According to DFT (PBEsol), orthorhombic ordered NiGe0.5Si0.5 (Pmm2) (+2.4% uniaxial strain along [001]) has a longest Ni bond length in the first coordination shell of 2.709 Å and a strain averaged over the two transverse directions of -0.697 %.

According to DFT (PBE), monoclinic NiPd2PtSi4 (Pm) (+0.75% biaxial strain in the (001) plane) has a longest Ni bond length in the first coordination shell of 2.515 Å and an εzz (z normal to the (001) plane) of -0.812 %.

According to DFT (PBE), orthorhombic Ni3CoHf2Si4 (C222) (-1.5% biaxial strain in the (100) plane) has a longest Ni bond length in the first coordination shell of 2.255 Å and an εzz (z normal to the (100) plane) of 1.381 %.

At the DFT (PBEsol) level, monoclinic Cu4NiCo3 (C2) (+1% biaxial strain in the (100) plane) shows a longest Ni bond length in the first coordination shell of 2.529 Å and an εzz (z normal to the (100) plane) of -0.646 %.

At the DFT (PBE) level, monoclinic Ni5Pt (P2/m) (+2.25% uniaxial strain along [010]) shows a longest Ni bond length in the first coordination shell of 2.664 Å and a strain averaged over the two transverse directions of -0.743 %.

At the DFT (PBEsol) level, PdNiGeSi (Pm) (+1.5% biaxial strain in the (001) plane) shows a longest Ni bond length in the first coordination shell of 2.919 Å and an εzz (z normal to the (001) plane) of -1.585 %.

At the DFT (PBE) level, PdNi3Ge2Si2 (Pm) (-1% uniaxial strain along [100]) shows a longest Ni bond length in the first coordination shell of 2.842 Å and a strain averaged over the two transverse directions of 0.328 %.

At the DFT (PBE) level, orthorhombic SnNiMn5Ge (Amm2) (-1.5% uniaxial strain along [001]) shows a longest Ni bond length in the first coordination shell of 2.770 Å and a strain averaged over the two transverse directions of 0.433 %.

According to DFT (PBE), orthorhombic Ni7Pd (Pmmm) (+1.5% biaxial strain in the (001) plane) has a longest Ni bond length in the first coordination shell of 2.791 Å and an εzz (z normal to the (001) plane) of -1.185 %.

At the DFT (PBEsol) level, monoclinic Ni5PtFe4 (P2/m) (-1.5% biaxial strain in the (100) plane) shows a longest Ni bond length in the first coordination shell of 2.574 Å and an εzz (z normal to the (100) plane) of 1.004 %.

According to DFT (PBE), orthorhombic SnNiCu2 (Cmcm) (+0.5% biaxial strain in the (001) plane) has a longest Ni bond length in the first coordination shell of 2.893 Å and an εzz (z normal to the (001) plane) of -0.457 %.

According to DFT (PBEsol), monoclinic Ni4CoSi10 (C2/m) (+0.5% biaxial strain in the (001) plane) has a longest Ni bond length in the first coordination shell of 2.352 Å and an εzz (z normal to the (001) plane) of -0.525 %.

According to DFT (PBE), monoclinic Ni3Pt (P2/m) (at 8 GPa) has a longest Ni bond length in the first coordination shell of 3.065 Å and a dilatation ΔV/V of -3.667 %.

According to DFT (PBE), orthorhombic NiCoGe2 (Pmc21) (+2% biaxial strain in the (100) plane) has a longest Ni bond length in the first coordination shell of 2.893 Å and an εzz (z normal to the (100) plane) of -3.224 %.

According to DFT (PBE), orthorhombic Ni3PtSi4 (Cmc21) (-0.8% uniaxial strain along [010]) has a longest Ni bond length in the first coordination shell of 2.786 Å and a strain averaged over the two transverse directions of 0.260 %.

At the DFT (PBEsol) level, orthorhombic Al4AgNi3 (Cmmm) (-0.75% biaxial strain in the (001) plane) shows a longest Ni bond length in the first coordination shell of 3.073 Å and an εzz (z normal to the (001) plane) of 0.936 %.

According to rev-vdW-DF2, monoclinic NiPbCl4 (C2/m) (-1.5% biaxial strain in the (100) plane) has a longest Ni bond length in the first coordination shell of 2.439 Å and an εzz (z normal to the (100) plane) of 1.763 %.

According to DFT (PBEsol), orthorhombic nickel monosilicide (Pmmn) (+1.2% uniaxial strain along [010]) has a longest Ni bond length in the first coordination shell of 2.649 Å and a strain averaged over the two transverse directions of -0.613 %.

According to DFT (PBEsol), orthorhombic Ni2PdCo (Pmm2) (+1.2% biaxial strain in the (010) plane) has a longest Ni bond length in the first coordination shell of 2.701 Å and an εzz (z normal to the (010) plane) of -0.962 %.

At the DFT (PBEsol) level, orthorhombic NiFeB2 (Amm2) shows a longest Ni bond length in the first coordination shell of 2.133 Å.

At the DFT (PBEsol) level, orthorhombic Ni3Fe4 (Immm) (-1.2% biaxial strain in the (001) plane) shows a longest Ni bond length in the first coordination shell of 2.574 Å and an εzz (z normal to the (001) plane) of 0.791 %.

According to DFT (PBE), wilkmanite (trinickel tetraselenide) (+4.5% biaxial strain in the (010) plane) has a longest Ni bond length in the first coordination shell of 2.778 Å and an εzz (z normal to the (010) plane) of -3.805 %.

According to DFT (PBEsol), monoclinic Ni2PtIrSi4 (Pm) (-1.2% biaxial strain in the (100) plane) has a longest Ni bond length in the first coordination shell of 2.796 Å and an εzz (z normal to the (100) plane) of 1.115 %.

According to DFT (PBEsol), monoclinic Ni3PtGeSi3 (Pm) (at 4 GPa) has a longest Ni bond length in the first coordination shell of 2.789 Å and a dilatation ΔV/V of -2.120 %.

According to DFT (PBEsol), monoclinic Ni2CoPtGe2Si2 (Pm) (-1% biaxial strain in the (010) plane) has a longest Ni bond length in the first coordination shell of 2.801 Å and an εzz (z normal to the (010) plane) of 1.376 %.

According to DFT (PBE), monoclinic Ni2RuPdGe2Si2 (Pm) (at 5 GPa) has a longest Ni bond length in the first coordination shell of 2.485 Å and a dilatation ΔV/V of -2.958 %.

At the DFT (PBEsol) level, monoclinic NiCo2Pd (P21/m) (+1% biaxial strain in the (100) plane) shows a longest Ni bond length in the first coordination shell of 2.686 Å and an εzz (z normal to the (100) plane) of -0.736 %.

At the DFT (PBE) level, orthorhombic GaNi2As (Pmn21) (+2% uniaxial strain along [010]) shows a longest Ni bond length in the first coordination shell of 3.021 Å and a strain averaged over the two transverse directions of -0.815 %.

At the DFT (PBE) level, orthorhombic NiPtFe2 (Cmmm) (-3% uniaxial strain along [001]) shows a longest Ni bond length in the first coordination shell of 2.622 Å and a strain averaged over the two transverse directions of 0.706 %.

According to DFT-LDA, orthorhombic AlNiTi (Amm2) (+1% uniaxial strain along [010]) has a longest Ni bond length in the first coordination shell of 2.827 Å and a strain averaged over the two transverse directions of -0.204 %.

At the DFT (PBEsol) level, DyLaNi2C4 (Amm2) (+2.4% biaxial strain in the (001) plane) shows a longest Ni bond length in the first coordination shell of 1.978 Å and an εzz (z normal to the (001) plane) of -1.761 %.

According to DFT (PBEsol), orthorhombic Ni2Hf3Si3 (Cmcm) has a longest Ni bond length in the first coordination shell of 2.372 Å.